Q: What does r2SCAN meta-GGA give for LiPtF6 in P-31c?
A: The site moments (Pt) is 0.36 μB and the site moments (F) is 0.08 μB.

Task: estimate the r²SCAN+U result for tetragonal Rb$_2$AgPuCl$_6$ in I4/m, #87.
Answer: site moments (Pu) 4.71 μB

Q: What does r²SCAN+rVV10 give for rhombohedral Cs$_4$AcU$_3$Se$_8$ in R-3m, #166?
A: The site moments (U) is 2.74 μB.

Q: What does r2SCAN meta-GGA give for La2VAgN in P4/mmm?
A: The site moments (La) is 0.04 μB, the site moments (V) is 1.51 μB, the site moments (Ag) is -0.03 μB and the site moments (N) is -0.15 μB.